{"formula": "orthorhombic VPt2Si3", "sg": "Pmc2_1", "case": "+1.2% equibiaxial strain in (001)", "xc": "r²SCAN", "density of states within about 0.4 eV of the Fermi level [states/eV per atom]": 0.344, "energy relative to the unstrained cell [meV/atom]": 4.566, "mean in-plane stress, positive in tension [GPa]": 4.233}